First-principles data

| Compound | Space group | System | Functional | Result |
|---|---|---|---|---|
| aluminum nitride | - | complex formed by substitutional germanium on the aluminum site and substitutional hafnium on the aluminum site, charge -1, spin 1/2, about Cs symmetry, nucleus: Al with 4 N at 1.87 to 1.90 Å, 3.01 Å from the atom with the most spin, mean of 2 alike | HSE06 | quadrupole coupling eQVzz/h of ²⁷Al -3.04 MHz; field-gradient asymmetry η 0.83; net spin on the atom (in its Voronoi cell) 0.033 electrons; net p spin on the atom (in its PAW sphere) 0.001 electrons; net d spin on the atom (in its PAW sphere) 0.006 electrons |
| θ-alumina | C2/m | complex formed by substitutional nitrogen on the oxygen site and an aluminum monovacancy, charge +3, spin 1/2, on the Al site with 4 O at a mean 1.77 Å and the O site with 3 Al at a mean 1.83 Å, about Cs symmetry, nucleus: Al with 4 O at 1.74 to 1.89 Å, 2.86 Å from the atom with the most spin, mean of 2 alike | DD-PBE0 on HSE06 geometries | quadrupole coupling eQVzz/h of ²⁷Al 16.4 MHz; net spin on the atom (in its Voronoi cell) 0.001 electrons |